Calculations on silver thiophosphate (Pmn2_1) (uniaxial [010] strain of -2.4%) with GLLB-SC yield an electron band mass of 0.23 m0.